DFT results

AcCuO₃ (Pm3̄m) / DFT-r2SCAN / interband ε2 (3 eV): 3.5 / interband ε2 (5 eV): 0.83